r2SCAN+rVV10 gives polar orthorhombic (Pca21) ZrO2 with Ta on 12.5% of the cation sites and N on 6.25% of the anion sites (stress-free, one quasi-random Zr28Ta4O60N4 cell, single domain, axis 1 the long one and 3 along the polarization as counted from fluorite) (remark: not checked against measurements) an elastic constant C<sub>44</sub> of 88 GPa, an elastic constant C<sub>55</sub> of 90 GPa and an elastic constant C<sub>66</sub> of 126 GPa.

ωB97M-V//ωB97X-D3(BJ) predicts that the gas-phase dissociative ionization e⁻ + ZrH2Cl2 → ZrHCl2⁺ + H + 2 e⁻ (remark: not checked against measurements) has a 0 K thermochemical threshold energy of 10.65 eV.